{"formula": "tetragonal LaMn₂Si₂", "sg": "I4/mmm", "case": "transition: Néel", "xc": "r2SCAN disordered spins", "mean-field Néel temperature T_N from disordered spin configurations [K]": 821}